First-principles data

| Compound | Space group | Case | experiment | Theory | Remark | Result |
|---|---|---|---|---|---|---|
| Cu3Rh | Cmmm | (001) biaxial strain, ε = +0.75% | - | PET-OMAD-S (machine-learned potential) | - | average volume per atom 12 A^3/atom |
| Li8VO6 | R-3 | at 2.5 GPa | - | SevenNet-l3i5 (machine-learned potential) | - | average volume per atom 8 A^3/atom |
| Mn2Cu3Na8O10 | Cm | - | - | PBE+U | - | a-axis length 8.214 Å; lattice parameter b 14.30 Å; c lattice constant 5.846 Å; lattice angle β of the conventional cell 110.9 deg |
| TiOS | P3m1 | - | - | vdW-DF | - | computed minimum direct energy gap 0.676 eV |
| inverse trirutile WCr2O6 | - | ferromagnetic order | WCr2O6 (P42/mnm): ordered moment = 2.14 μB (for Cr, 4.2 K) | DFT (PBEsol) | - | mean density of states in a window of roughly ±0.4 eV centred on E_F 0.225 states/eV per atom; spin polarization around the Fermi energy 52.82 %; largest local spin magnetic moment μ_spin 2.701 μ_B |
| rutile SnO2 | P42/mnm | +3% uniaxial strain along [001] | - | DFT (PBEsol) | - | E_strain 9.365 meV/atom; axial stress under uniaxial loading (tensile positive) 8.156 GPa |
| TiSiGe | C2/m | +2.4% biaxial strain in the (001) plane | - | DFT (PBEsol) | - | average volume per atom 15 A^3/atom |
| NiHgF3 | Pm-3m | spins alternating (111) planes | - | BLYP+U | doubtful: it includes the strain energy of another functional's geometry | total energy relative to the FM-initialised calculation 8.62 meV per Ni atom |